DFT results

a mean-field microkinetic model on r²SCAN+rVV10//rev-vdW-DF2 (worse than guessing on published processes) gives thermal ALD of Ru on Ru(0001) from Ru(chd)(CO)3, then CH3CH2OH (doses: 10 Pa for 2 s then 100 Pa for 10 s, with 5 s purges, chd: 1,3-cyclohexadiene) (remark: this model missed its lab check; the model has no sink for the precursor's carbon, so any that stays limits growth; unlimited, CVD-like growth from an endless supply of gas, with solid C favoured; may be a numerical spike) a net Ru gain per ALD cycle at a substrate temperature of 200 °C of 1.7 atoms/nm².
a mean-field microkinetic model on r²SCAN+rVV10//rev-vdW-DF2 (worse than guessing on published processes) gives RuSi thermal ALD (RuH2(PF3)4/purge/SiH2I2/purge) on RuSi(110) (CsCl-type, Ru/Si-terminated) (doses: 10 Pa for 2 s then 100 Pa for 10 s, with 5 s purges) (remark: this model missed its lab check; growth from the precursor alone may be false; some by-products' volatility is assumed; self-limited growth, off the film's composition; not yet steady) a net Ru gain per ALD cycle at a substrate temperature of 200 °C of 0.47 atoms/nm² and a net Si gain per ALD cycle at a substrate temperature of 200 °C of 0.70 atoms/nm².